Calculated properties

Within r2SCAN+rVV10, monoclinic CsThSe₂F (P2₁/m) is found to have an average Bader volume of Cs of 38.7 Å3, an average Bader volume of Th of 21.8 Å3, an average Bader volume of Se of 42.6 Å3 and an average Bader volume of F of 17.9 Å3.